Calculated properties

DFT (PBEsol) predicts that Co6SiGe (Fm-3m) has an excess enthalpy over a mechanical mixture of Pm-3m Co3Ge and Pm-3m Co3Si of 5.514 meV atom⁻¹, a polycrystalline Poisson's ratio ν (Hill average) of 0.289, a vL (polycrystal) of 6.759 km s⁻¹, a polycrystalline transverse sound velocity of 3.683 km s⁻¹ and a Debye temperature from elastic constants of 559.6 K.